a-SiO2 (4.1 OH/nm²), reaction O-H* + Ru(EtCp)2 → O-Ru(EtCp)* + EtCpH (Ru(EtCp)2 = bis(ethylcyclopentadienyl)ruthenium) at a full inhibitor layer of (tert-butyl)(dimethylamino)dimethylsilane (bound by SiMe2(tBu)(NMe2) + H* → SiC6H15* + C2H7N; 2.1 per nm²), less one molecule per cell,, 1.45 nm² supercell
functional: r2SCAN+rVV10
remark: an unconfirmed saddle; one patch of a glass that a learned potential made; the slab has a lower form
transition-state Bader charge of the reacting O atom: -1.57 e
transition-state Bader charge of the reacting H atom: 0.10 e
transition-state Bader charge of the reacting Ru atom: 0.78 e
transition-state Bader charge of the reacting C atom: -0.05 e

a-HfO2 (6.7 OH/nm²), reaction Hf(NEtMe)4 → HfC12H32N4(H)* (in which the surface's O-H bond parts, with what it took from the surface in brackets; Hf(NEtMe)4 = tetrakis(ethylmethylamido)hafnium), 1.19 nm² supercell
functional: r2SCAN+rVV10
remark: one patch of a glass that a learned potential made
transition-state Bader charge of the reacting O atom: -1.34 e
transition-state Bader charge of the reacting H atom: 0.57 e
transition-state Bader charge of the reacting Hf atom: 2.45 e
transition-state Bader charge of the reacting N atom: -1.23 e